Computed values

Compound  Space group  Case  Theory  Result
CaIn$_2$TiO$_6$  R3, #146  -  DFT (PBEsol)  lowest optical phonon at the zone centre (negative if imaginary) 123.5 cm⁻¹; mean electronic relative permittivity 5.062; long-wavelength refractive index (mean over directions) 2.250; birefringence (extraordinary less ordinary index) -0.089
TaRuNiCu  Pmmm, #47  -1.6% equibiaxial strain in (001)  PET-OMat-S (machine-learned potential)  lowest optical phonon at the zone centre (negative if imaginary) 134.3 cm⁻¹